Computed values

* clean W(110) surface, surface W atom (bonded to 10 W, and to N and Ta of the adsorbate; 0.2 Å above the adsorbate-free surface's top heavy atom; one of 2 alike) beside intact adsorbed Ta(NMe2)5, areal coverage of 0.88 per square nanometer: r2SCAN ΔSCF on r2SCAN+rVV10 geometries (remark: its lab check passed, but had no case like this; partly dissociated, with a bond stretched by over 18%; at best metastable, as a reacted form is lower) core-level W 4f7/2 binding energy (from the Fermi level, calibrated to one measured line) 31.27 eV, core-level W 4f7/2 binding-energy shift (relative to the substrate's own line) -0.12 eV, initial-state part of the W 4f7/2 shift (relative to the substrate's own line) -0.02 eV, final-state (screening) part of the W 4f7/2 shift (relative to the substrate's own line) -0.10 eV